Calculated properties

Compound, Space group, Case, Method, Result
Fe3Pt2Ni5, P4/mmm, -, LDA, density of states N(E) averaged over approximately EF ± 0.2 eV 1.120 states/eV per atom; DOS spin polarization near EF -42.00 %; largest local magnetic moment (spin contribution) 2.590 Bohr magnetons
ZrVCu2Ga4, P4mm, -, PBEsol, density of states N(E) averaged over approximately EF ± 0.2 eV 0.540 states/eV per atom; shear modulus (VRH average) 70.52 GPa; Hill Young's modulus EH 177.8 GPa; elastic modulus C11 206.0 GPa; elastic modulus C12 93.56 GPa; elastic modulus C13 85.43 GPa
orthorhombic CaCuO2, "Cmmm, orthorhombic", +1.5% biaxial strain in the (010) plane, PBEsol, density of states N(E) averaged over approximately EF ± 0.2 eV 0.271 states/eV per atom; E_strain 4.332 meV/atom; average in-plane stress (tensile positive) 3.899 GPa
monoclinic Re2O2BrCl3, "C2, monoclinic", -, LDA, density of states N(E) averaged over approximately EF ± 0.2 eV 0.644 states/eV per atom
InAlPSb, P3m1, -, r2SCAN, density of states N(E) averaged over approximately EF ± 0.2 eV 0.028 states/eV per atom; shear modulus (VRH average) 30.95 GPa; Hill Young's modulus EH 78.91 GPa; elastic modulus C11 99.69 GPa; elastic modulus C12 37.93 GPa; elastic modulus C13 30.33 GPa
monoclinic AgInSn, "C2/m, monoclinic", -, WC, density of states N(E) averaged over approximately EF ± 0.2 eV 0.461 states/eV per atom
monoclinic Sr2AuZn, "P2_1/m, monoclinic", "+1.5% biaxial strain in the (001) plane, other dimensions held", PBEsol, density of states N(E) averaged over approximately EF ± 0.2 eV 0.662 states/eV per atom; E_strain 2.861 meV/atom; average in-plane stress (tensile positive) 1.069 GPa
tetragonal VMo5Ge2, "P-4m2, tetragonal", -, r2SCAN, density of states N(E) averaged over approximately EF ± 0.2 eV 0.482 states/eV per atom